First-principles data

Compound	Space group	Theory	Result
Zr₄TiZn	#123	GGA-PBEsol	volume per atom 19.9 Å^3/atom
CdZn2Te3	Cc	GLLB-SC	hole eff. mass (directional harmonic avg.) 0.203 m₀